Ni3Sb (space group I4/mmm) / HSE06 (remark: without LO-TO splitting) / highest Γ-point phonon frequency 260 cm-1